Q: What does r²SCAN give for the Mössbauer hyperfine parameters of 119Sn in Y4SnAsS2 (space group #74)?
A: The δ(Sn) relative to CaSnO3 or SnO2 is 1.92 mm/s, the quadrupole splitting (QS) at the Sn site is -0.22 mm/s, the electric field gradient Vzz at Sn is 2.70 ×10²¹ V/m² and the quadrupole asymmetry parameter for tin is 0.11.